compound & symmetry & system & theory & remark & emission bandwidth at 0 K for hole capture by a center of charge +3 [eV] \\
\hline
monoclinic hafnium(IV) oxide & P21/c, monoclinic & arsenic-for-oxygen substitution, O sublattice position coordinated by 4 Hf atoms, mean separation 2.20 Å, total spin magnetization 1 μB (charge state +4), 0 μB (charge state +3) & DD-r²SCAN & it has rearranged away from the named sites; one charge is never the lowest (negative U); an unsure charge correction; the host also self-traps holes; such values missed their lab check & 0.48 \\